Computed values

monoclinic In2TiF6 (C2/m) by PET-OMat-S (machine-learned potential) => bulk modulus 12 GPa